formula; space group; system; functional; result
Mg2ScZn; P4mm; (110) surface, 4.4 Å film; vdW-DF; density of electronic states g(E) within roughly 0.2 eV on either side of the Fermi level 0.855 states/eV per atom
Ba2As5P; Cm; -; mBEEF; volume per atom 28.4 Å^3/atom
CaZnO2; Pnma; (001) surface, 5.3 Å film; HISS; computed band gap 4.78 eV
intermetallic MnRh6In5; Cmmm; -; r2SCAN meta-GGA; "density of electronic states g(E) within roughly 0.4 eV on either side of the Fermi level 0.338 states/eV per atom; electron spin polarization in an energy window around EF 7.68 %; highest spin moment of any atom 4.135 μB"